{"formula": "F1 Li2", "sg": "No. 164", "case": "under uniaxial strain of +1.6% in the [11-20] direction", "xc": "PBE", "remark": "doubtful", "DOS within ~0.2 eV of EF [states/eV per atom]": 0.137}
{"formula": "Ag1 Ba6 In1", "sg": "No. 187", "case": "under 0.5 GPa pressure", "xc": "PBEsol", "remark": "doubtful", "unit-cell edge length c [Å]": 5.910, "mean nearest-neighbour distance [Å]": 3.648, "minimum first-shell coordination distance d_min of In [Å]": 3.640}
{"formula": "RuCo2NiSi8", "sg": "P4/mmm", "case": "at 6 GPa", "xc": "PBEsol", "volume [A^3/atom]": 13}
{"formula": "Co1 Ge1", "sg": "No. 221", "case": "(111)-layered antiferromagnetic order", "xc": "LDA", "remark": "doubtful", "DOS within ~0.4 eV of EF [states/eV per atom]": 1.057}
{"formula": "HfTiN2", "sg": "P-6m2", "xc": "PBEsol", "volume [A^3/atom]": 10}
{"formula": "Nb2CN", "sg": "R-3m", "case": "+0.75% biaxial strain in the (10-10) plane", "xc": "PBEsol", "(10-10) out-of-plane strain [%]": -0.516}
{"formula": "YLuAl2O6", "sg": "P21/c", "xc": "r²SCAN", "volume [A^3/atom]": 12}
{"formula": "Al1 N4 Sc3", "sg": "No. 123", "xc": "PET-MAD-S 1.6 (machine-learned potential)", "minimum optical phonon frequency ω_min at the Γ point (imaginary modes negative) [cm^-1]": -79.77}
{"formula": "O6 Pb2 Ti1 Zr1", "sg": "No. 99", "xc": "PBE", "volume [A^3/atom]": 14}
{"formula": "La1 Na1 Te2", "sg": "No. 166", "xc": "LDA", "volume [A^3/atom]": 33}
{"formula": "PtAgCu2", "sg": "R-3m", "xc": "EAM (force field)", "B0 [GPa]": 125}
{"formula": "hcp Ru", "sg": "No. 194", "case": "+1.5% equibiaxial strain in (10-10)", "xc": "GFN1-xTB (tight binding)", "strain energy [meV atom⁻¹]": 9.621, "average in-plane stress (σxx + σyy)/2 (tensile > 0) [GPa]": 6.702}